Sr3CaAg6In2 (space group Pm) was studied in LDA (remark: doubtful: it includes the strain energy of another functional's geometry), where its E$_{mix}$ (ref. Sr$_2$Ag$_3$In and Ca$_2$Ag$_3$In, both Cm) equals 3.437 meV atom⁻¹.
intermetallic PtAl$_3$ (space group Pm$\bar{3}$m) was studied in r²SCAN, where its enthalpy of formation equals -0.50 eV per atom.
intermetallic Ni$_3$Sn$_4$ (space group C2/m) ([010]–[100] shear strain: +3.6%) was studied in GAM, where its average DOS within approximately ±0.2 eV of the Fermi level equals 0.432 states/eV per atom, its E$_{strain}$ equals 2.979 meV atom⁻¹ and its tangential stress equals 1.428 GPa.
intermetallic Fe$_2$Pt$_2$Al (space group C2/m) was studied in optB86b-vdW, where its theoretical E$_g$ equals 0.00 eV.